Simulation summary

a-In-Zn-O (cation ratio In:Zn = 1:2), Zn atom (neighbours O at 1.92, 1.98 and 2.00 Å; H at 1.60 Å; nearest metal Zn at 2.69 Å; 1.6 Å from the defect) at an O vacancy holding one H (charge -1; as H on metal; the missing O was bonded to 1 In and 3 Zn; nearest metals Zn at 1.9 Å, Zn at 2.1 Å, In at 2.3 Å, Zn at 2.4 Å and Zn at 2.8 Å) / HSE06 ΔSCF on r²SCAN geometries (remark: not checked against measurements; a learned potential made the glass; it may ionize in a larger cell; metals trap two of the electrons, and in HSE06 such forms are almost never as stable as charge +1; without the cell's charged background, about 0.2 eV higher per unit of positive charge) / ΔE_B(Zn 2p) with respect to the pristine-film Zn average: 0.18 eV
amorphous indium gallium zinc oxide with an atomic ratio of In:Ga:Zn = 2:1:2, Zn atom (neighbours O at 1.95, 1.95, 2.01 and 2.08 Å; nearest metal Zn at 3.18 Å; 2.48 Å from the defect) at interstitial H (charge +1; as a hydroxyl; nearest metals Zn at 2.5 Å, Zn at 2.5 Å, Ga at 2.5 Å, In at 2.7 Å and In at 3.2 Å) / LAK ΔSCF on r²SCAN geometries (remark: not checked against measurements; a learned potential made the glass; without the cell's charged background, about 0.2 eV higher per unit of positive charge) / ΔE_B(Zn 2p) with respect to the pristine-film Zn average: 0.50 eV
amorphous indium gallium zinc oxide with an atomic ratio of In:Ga:Zn = 1:3:6, nearest metal to an H on metal at interstitial H (charge -1) / LAK ΔSCF on r²SCAN geometries (remark: not checked against measurements; a learned potential made the glass; without the cell's charged background, about 0.2 eV higher per unit of positive charge; some sites include a lasting rearrangement of the glass; most sites probably have a lower form) / average Zn 2p BE shift for the 18 sites with 3 O and 1 H nearest neighbors (vs. the Zn mean in the defect-free film): 0.10 eV / average Zn 2p BE shift for the 5 sites with 4 O and 1 H nearest neighbors (vs. the Zn mean in the defect-free film): 0.04 eV
a-In-Zn-O (cation ratio In:Zn = 1:1), Zn atom (neighbours O at 2.01, 2.01 and 2.04 Å; H at 1.68 Å; nearest metal Zn at 2.79 Å; 1.68 Å from the defect) at an O vacancy holding one H (charge +1; as H on metal; the missing O was bonded to 2 In and 2 Zn; nearest metals Zn at 1.9 Å, In at 2.1 Å, Zn at 2.6 Å, In at 3.0 Å and In at 3.6 Å) / LAK ΔSCF on r²SCAN geometries (remark: not checked against measurements; a learned potential made the glass; without the cell's charged background, about 0.2 eV higher per unit of positive charge) / ΔE_B(Zn 2p) with respect to the pristine-film Zn average: 0.19 eV
amorphous In-Ga-Zn oxide (In:Ga:Zn = 1:1:4), Zn atom (with a share of the trapped electrons; neighbours O at 1.96, 1.99 and 2.04 Å; nearest metal Zn at 2.48 Å; 2.11 Å from the defect) at an O vacancy with one H 3.8 Å away (charge -1; as H on metal; the missing O was bonded to 1 In, 1 Ga and 2 Zn; the metals nearest to the vacant site are Zn at 1.6 Å, In at 1.6 Å, Zn at 2.1 Å, Zn at 2.4 Å and Ga at 2.9 Å) / LAK ΔSCF on r²SCAN geometries (remark: not checked against measurements; a learned potential made the glass; it may ionize in a larger cell; metals trap two of the electrons, and in HSE06 such forms are almost never as stable as charge +1; without the cell's charged background, about 0.2 eV higher per unit of positive charge) / ΔE_B(Zn 2p) with respect to the pristine-film Zn average: -0.04 eV
amorphous indium gallium zinc oxide with an atomic ratio of In:Ga:Zn = 4:1:1, metal atom (of those within 4 Å) whose 1s level changes most at interstitial H (charge +1) / LAK ΔSCF on r²SCAN geometries (remark: not checked against measurements; a learned potential made the glass; without the cell's charged background, about 0.2 eV higher per unit of positive charge; some sites include a lasting rearrangement of the glass) / Zn 2p core-level shift (CLS) averaged over 4 Zn sites and referenced to the mean Zn binding energy in the defect-free film: -0.04 eV / minimum Zn 2p core-level shift (CLS) across 4 Zn sites, referenced to the mean Zn binding energy in the defect-free film: -0.55 eV / maximum ΔE_B(Zn 2p) over 4 Zn-occupied sites, referenced to the mean for Zn in the defect-free film: 0.41 eV
zincblende zinc(II) sulfide (F-43m), H_i, charge +1, atom: Zn with 3 S at 2.25 Å, 2.1 Å from the defect / PBEsol ΔSCF on r²SCAN geometries (remark: such values missed their lab check, which had only other elements) / Zn 2p binding energy shift with respect to the pristine bulk: 1.04 eV
amorphous indium gallium zinc oxide with an atomic ratio of In:Ga:Zn = 1:4:1, random atom, defect-free / LAK ΔSCF on r²SCAN geometries (remark: not checked against measurements; a learned potential made the glass) / Zn 2p XPS binding-energy shift from the element's average in the defect-free film (mean over the 9 sites 4-fold coordinated by O): 0.01 eV / Zn 2p XPS binding-energy shift from the element's average in the defect-free film (mean over the 7 sites 5-fold coordinated by O): -0.10 eV
amorphous In-Ga-Zn oxide (In:Ga:Zn = 3:2:1), Zn atom (neighbours O at 1.92, 1.97, 1.97 and 2.14 Å; nearest metal Zn at 2.98 Å), defect-free, quenched sample 3 / LAK ΔSCF on r²SCAN geometries (remark: not checked against measurements; a learned potential made the glass) / ΔE_B(Zn 2p) with respect to the pristine-film Zn average: -0.12 eV
amorphous Al2O3 film on amorphous InGaZnO4, Zn atom (bonded to 4 O at 1.96 to 2.07 Å; 2.4 Å from the defect's centre; 6.9 Å into the amorphous InGaZnO4 from the interface) at an O vacancy with added F (charge +1; 6.0 Å into the amorphous InGaZnO4 from the interface) in a stack / r²SCAN ΔSCF on HSE06 geometries (remark: atoms' shifts narrowly missed their lab check; one small model of the interface; includes a wider rearrangement of the stack) / ΔE_B(Zn 2p) relative to the same atom in the defect-free system: 0.22 eV
a-Ga-Zn-O (cation ratio Ga:Zn = 1:5), Zn atom (neighbours O at 1.94, 1.95 and 1.98 Å; H at 1.64 Å; nearest metal Zn at 2.59 Å; 1.64 Å from the defect) at interstitial H (charge -1; as H on metal; nearest metals Zn at 1.6 Å, Zn at 1.7 Å, Zn at 2.4 Å, Zn at 2.4 Å and Zn at 3.0 Å) / r²SCAN ΔSCF (remark: not checked against measurements; a learned potential made the glass; usually not the lowest form at this charge; without the cell's charged background, about 0.2 eV higher per unit of positive charge) / ΔE_B(Zn 2p) with respect to the pristine-film Zn average: 0.17 eV
amorphous HfO2 film on amorphous InGaZn4O7, Zn atom (bonded to 4 O at 1.95 to 2.12 Å; 2.0 Å from the defect's centre; 1.5 Å into the amorphous InGaZn4O7 from the interface) at an O vacancy (charge 0; 0.6 Å into the amorphous InGaZn4O7 from the interface) in a stack / PBEsol ΔSCF on HSE06 geometries (remark: atoms' shifts narrowly missed their lab check; one small model of the interface) / ΔE_B(Zn 2p) relative to the same atom in the defect-free system: -0.09 eV / initial-state term of ΔE_B(Zn 2p) relative to the same atom in the defect-free model: 0.16 eV / Zn 2p ΔBE, final-state part (with defect minus without, same atom): -0.25 eV
amorphous In-Ga-Zn oxide (In:Ga:Zn = 1:3:2), Zn atom (with a share of the trapped electrons; neighbours O at 1.94 and 1.98 Å; nearest metal Ga at 2.43 Å; 1.22 Å from the defect) at an O vacancy with one H 3.9 Å away (charge -1; as H on metal; the missing O was bonded to 2 Ga and 1 Zn; the metals nearest to the vacant site are Zn at 1.2 Å, Ga at 1.8 Å, Ga at 2.2 Å, Zn at 3.1 Å and Zn at 3.6 Å) / LAK ΔSCF on r²SCAN geometries (remark: not checked against measurements; a learned potential made the glass; metals trap two of the electrons, and in HSE06 such forms are almost never as stable as charge +1; includes a lasting rearrangement of the glass; without the cell's charged background, about 0.2 eV higher per unit of positive charge) / ΔE_B(Zn 2p) with respect to the pristine-film Zn average: 0.27 eV
amorphous InGaZnO4 quenched at 270 K/ps, metal with a share of the trapped electrons at an O vacancy holding one H (charge -1; with two electrons trapped on metals) / LAK ΔSCF on r²SCAN geometries (remark: not checked against measurements; a learned potential made the glass; without the cell's charged background, about 0.2 eV higher per unit of positive charge; most sites may ionize in a larger cell; most sites include a lasting rearrangement of the glass; most sites are probably less stable than at charge +1) / Zn 2p core-level shift (CLS) averaged over 11 Zn sites and referenced to the mean Zn binding energy in the defect-free film: -0.09 eV / minimum Zn 2p core-level shift (CLS) across 11 Zn sites, referenced to the mean Zn binding energy in the defect-free film: -1.23 eV / maximum ΔE_B(Zn 2p) over 11 Zn-occupied sites, referenced to the mean for Zn in the defect-free film: 0.51 eV
a-Ga-Zn-O (cation ratio Ga:Zn = 1:1), Zn atom (neighbours O at 1.91, 2.01 and 2.06 Å; H at 1.64 Å; nearest metal Zn at 2.87 Å; 1.64 Å from the defect) at an O vacancy holding one H (charge -1; as H on metal; the missing O was bonded to 2 Ga and 1 Zn; nearest metals Ga at 1.4 Å, Ga at 2.0 Å, Zn at 2.0 Å, Ga at 3.3 Å and Ga at 3.5 Å) / r²SCAN ΔSCF (remark: not checked against measurements; a learned potential made the glass; metals trap two of the electrons; includes a lasting rearrangement of the glass; without the cell's charged background, about 0.2 eV higher per unit of positive charge) / ΔE_B(Zn 2p) with respect to the pristine-film Zn average: 0.18 eV
a-In-Zn-O (cation ratio In:Zn = 1:3), Zn atom (with a share of the trapped electrons; neighbours O at 1.98, 2.05 and 2.10 Å; nearest metal Zn at 2.45 Å; 4.29 Å from the defect) at interstitial H (charge -1; as a hydroxyl; nearest metals Zn at 2.4 Å, Zn at 2.4 Å, Zn at 2.7 Å, Zn at 2.8 Å and Zn at 2.9 Å) / LAK ΔSCF on r²SCAN geometries (remark: not checked against measurements; a learned potential made the glass; it may ionize in a larger cell; metals trap two of the electrons, and in HSE06 such forms are almost never as stable as charge +1; includes a lasting rearrangement of the glass; without the cell's charged background, about 0.2 eV higher per unit of positive charge) / ΔE_B(Zn 2p) with respect to the pristine-film Zn average: -0.13 eV